- ZrTaAlC (#186), (10-10) surface plane, 13.7 Å thick: HSE12s work function 3.93 eV
- Ti2PtSi2 (#127), (100) surface plane, 6.2 Å thick: PBEsol work function 3.99 eV
- TaNbN (P21/m), (001) surface, 10.8 Å film: PBEsol work function 3.74 eV
- GeSSe, As incorporated on the Se sublattice (AsSe) in a sheet, 8.33% As substitution: PBEsol (remark: doubtful) work function 4.04 eV
- Nb2IrPd (P4/mmm), (110) surface, 7.9 Å film: r²SCAN+rVV10 work function 4.24 eV
- Sc2Se (#62), (100) surface plane, 7.2 Å thick: r2SCAN work function 3.46 eV
- W2SeTe3, Sb substituting for Te (site 1 of 3) in a sheet, 1 in 18: LDA (remark: doubtful) work function 4.79 eV
- IrRh2NiAl4 (#166), (10-10) surface plane, 3.6 Å thick: HISS work function 4.52 eV
- V2Pt (#139), (110) surface plane, 9.3 Å thick: r2SCAN work function 4.52 eV
- V3Mo3Si2 (R32), (10-10) surface, 7.8 Å film: HSE06 work function 4.16 eV
- Ta5Ru (#123), (110) surface plane, 9.1 Å thick: rev-vdW-DF2 work function 4.93 eV
- Sr2LaTe3 (#164), (10-10) surface plane, 11.9 Å thick: MVS work function 3.26 eV
- Fe2Co2Ge, (0001) film, ≈12-Å-thick layer with the outermost Fe substituted by Mn, indices in the ordered crystal's lattice basis: HSE06 (remark: doubtful) work function 3.64 eV
- Zr2Ti3Si4 (P21/c), (010) surface, 6.8 Å film: TM work function 3.30 eV
- Ag2Cu2In (#166), (10-11) surface plane, 5.0 Å thick: r²SCAN+D3(BJ)-ATM (remark: doubtful) work function 4.16 eV
- Ti4MoNi (#123), (110) surface plane, 6.6 Å thick: PBEsol work function 4.41 eV
- Ag4CuIn (P3m1), (11-20) surface, 4.4 Å film: r2SCAN (remark: doubtful) work function 4.43 eV
- V5Pd (#12), (100) surface plane, 13.3 Å thick: r2SCAN work function 3.98 eV
- YHfIr2 (#123), (110) surface plane, 9.1 Å thick: WC work function 3.87 eV
- ScPtAgIn (#216), (110) surface plane, 9.3 Å thick: r2SCAN work function 4.17 eV
- Hf2Ta3VC6 (#12), (100) surface plane, 4.7 Å thick: HSE06 work function 3.52 eV
- Pt2Sn (I4/mmm), (100) surface, 9.8 Å film: HSEsol work function 4.93 eV
- ThIrAl (#189), (10-10) surface plane, 12.3 Å thick: r2SCAN work function 2.83 eV
- CaLa2Zn (#99), (110) surface plane, 5.2 Å thick: rev-vdW-DF2 work function 2.89 eV
- HfTiBi (#62), (010) surface plane, 7.6 Å thick: r2SCAN work function 3.69 eV
- VPt4 (#87), (100) surface plane, 9.2 Å thick: WC work function 5.09 eV
- La2AsSe (#123), (110) surface plane, 12.1 Å thick: optB88-vdW work function 2.93 eV
- Pt4Sn (I4/m), (110) surface, 8.9 Å film: r2SCAN work function 4.94 eV
- HfZrO (#156), (11-20) surface plane, 6.5 Å thick: HSE06 work function 2.83 eV
- CrIr2Zn (P4/mmm), (110) surface, 9.6 Å film: LDA work function 5.26 eV
- BaNiSb (#198), (001) surface plane, 3.4 Å thick: r2SCAN work function 3.02 eV
- AuPd2InSn2 (#164), (11-20) surface plane, 9.1 Å thick: HSE06 work function 4.63 eV